When an H atom (neighbours In at 1.75 Å (which has 4 O), Zn at 1.99 Å (4 O); nearest O at 2.41 and 2.51 Å) at an O vacancy with one H 2.2 Å away (charge -1; as H on metal; the missing O was bonded to 4 In; the metals nearest to the vacant site are In at 1.8 Å, In at 2.0 Å, In at 2.4 Å, In at 2.6 Å and In at 3.7 Å) in a-In–Ga–Zn–O with cation ratio In:Ga:Zn = 3:1:1 is calculated with LAK on r2SCAN geometries (remark: such values missed their lab check, which had only other elements; a learned potential made the glass; it may ionize in a larger cell; metals trap two of the electrons, and in HSE06 such forms are almost never as stable as charge +1), the ²H quadrupole coupling C_Q (eQV_zz/h) is 0.059 MHz and the quadrupolar asymmetry parameter η_Q is 0.16.
When an H atom (of a hydroxyl; nearest O at 0.977 and 1.74 Å; its O has Ga at 1.93 Å (which has 5 O), In at 2.14 Å (6 O)) at interstitial H (charge -1; as a hydroxyl; nearest metals In at 2.6 Å, Ga at 2.6 Å, In at 2.7 Å, Ga at 2.8 Å and In at 2.8 Å) in a-In–Ga–Zn–O with cation ratio In:Ga:Zn = 2:3:1 is calculated with r2SCAN meta-GGA (remark: such values missed their lab check, which had only other elements; a learned potential made the glass; metals trap two of the electrons, and in HSE06 such forms are almost never as stable as charge +1; includes a lasting rearrangement of the glass), the ²H quadrupole coupling C_Q (eQV_zz/h) is 0.245 MHz and the quadrupolar asymmetry parameter η_Q is 0.04.
We ran r2SCAN meta-GGA on an H atom (neighbours In at 1.86 Å (which has 4 O), In at 1.97 Å (5 O); nearest O at 2.64 and 2.74 Å) at an O vacancy holding one H (charge -1; as H on metal; the missing O was bonded to 4 In; nearest metals In at 2.0 Å, In at 2.1 Å, In at 2.3 Å, In at 2.4 Å and In at 3.8 Å) in amorphous oxide of In and Ga in the atomic ratio 1:1 (remark: such values missed their lab check, which had only other elements; a learned potential made the glass; it may ionize in a larger cell; metals trap two of the electrons, and in HSE06 such forms are almost never as stable as charge +1) and found that its ²H quadrupole coupling C_Q (eQV_zz/h) is 0.047 MHz and its quadrupolar asymmetry parameter η_Q is 0.45.
When an H atom (neighbours Ga at 1.54 Å (which has 3 O); nearest O at 2.56 and 2.64 Å) at interstitial H (charge -1; as H on metal; nearest metals Ga at 1.5 Å, Ga at 3.0 Å, Ga at 3.0 Å, Ga at 3.2 Å and Ga at 3.3 Å) in amorphous oxide of In and Ga in the atomic ratio 1:5 is calculated with r2SCAN meta-GGA (remark: such values missed their lab check, which had only other elements; a learned potential made the glass; usually not the lowest form at this charge), the ²H quadrupole coupling C_Q (eQV_zz/h) is 0.080 MHz and the quadrupolar asymmetry parameter η_Q is 0.02.
When an H atom (of a hydroxyl; nearest O at 0.974 and 2.01 Å; its O has Ga at 1.92 Å (which has 4 O), Ga at 2.17 Å (5 O)) at interstitial H (charge -1; as a hydroxyl; nearest metals Ga at 2.5 Å, Ga at 2.8 Å, Ga at 2.8 Å, Ga at 2.8 Å and Zn at 3.2 Å) in amorphous oxide of Ga and Zn in the atomic ratio 5:1 is calculated with LAK on r2SCAN geometries (remark: such values missed their lab check, which had only other elements; a learned potential made the glass; metals trap two of the electrons), the ²H quadrupole coupling C_Q (eQV_zz/h) is 0.266 MHz and the quadrupolar asymmetry parameter η_Q is 0.09.
We ran r2SCAN meta-GGA on an H atom (neighbours Ga at 1.56 Å (which has 3 O); nearest O at 2.58 and 2.69 Å) at interstitial H (charge -1; as H on metal; nearest metals Ga at 1.6 Å, Ga at 2.4 Å, Zn at 3.0 Å, Zn at 3.2 Å and Zn at 3.3 Å) in amorphous oxide of Ga and Zn in the atomic ratio 1:2 (remark: such values missed their lab check, which had only other elements; a learned potential made the glass; usually not the lowest form at this charge; includes a lasting rearrangement of the glass) and found that its ²H quadrupole coupling C_Q (eQV_zz/h) is 0.077 MHz and its quadrupolar asymmetry parameter η_Q is 0.07.
When an H atom (neighbours In at 1.80 Å (which has 5 O), In at 2.29 Å (4 O); nearest O at 2.74 and 2.77 Å) at an O vacancy holding one H (charge -1; as H on metal; the missing O was bonded to 4 In; nearest metals In at 1.9 Å, In at 1.9 Å, In at 2.2 Å, In at 2.7 Å and In at 3.9 Å) in a-In–Ga–Zn–O with cation ratio In:Ga:Zn = 4:1:1 is calculated with r2SCAN meta-GGA (remark: such values missed their lab check, which had only other elements; a learned potential made the glass; it may ionize in a larger cell; metals trap two of the electrons, and in HSE06 such forms are almost never as stable as charge +1), the ²H quadrupole coupling C_Q (eQV_zz/h) is 0.048 MHz and the quadrupolar asymmetry parameter η_Q is 0.21.
We ran HSE06 on r2SCAN geometries on an H atom (neighbours Zn at 1.71 Å (which has 3 O), In at 1.96 Å (5 O); nearest O at 2.69 and 2.70 Å) at an O vacancy holding one H (charge -1; as H on metal; the missing O was bonded to 2 In and 2 Zn; nearest metals Zn at 1.9 Å, In at 2.1 Å, In at 2.3 Å, Zn at 2.7 Å and Zn at 3.2 Å) in amorphous oxide of In and Zn in the atomic ratio 1:2 (remark: such values missed their lab check, which had only other elements; a learned potential made the glass; it may ionize in a larger cell; metals trap two of the electrons, and in HSE06 such forms are almost never as stable as charge +1) and found that its ²H quadrupole coupling C_Q (eQV_zz/h) is 0.069 MHz and its quadrupolar asymmetry parameter η_Q is 0.06.